Compound  Case  Functional  Remark  Stable charge state across the Al₀.₂₅Ga₀.₇₅N band gap [e]
(V_O + F) near the interface of Al₀.₂₅Ga₀.₇₅N(0001) with overlying Al₂O₃  depth 1.1 Å in a-Al₂O₃ from interface 2 with the N face (000-1) of Al₀.₂₅Ga₀.₇₅N  HSE  one site in one model; shallow levels aren't counted  1